Computed values

Compound & Symmetry & Case & Functional & d_NN(Pt–Si) at q = 0 [angstrom] & Pt dopant offset from the lattice site at q = 0 [angstrom] & d_NN(Pt–Si) at q = -1 [angstrom] & Pt dopant offset from the lattice site at q = -1 [angstrom] \\
\hline
GeSi3 & P-4m2 & Pt on Si's site, an ordered alloy, on the 1c site with 4 Si neighbours at a mean 2.36 Å & DFT-HSE06 & 2.32 & 0.22 & 2.32 & 0.18 \\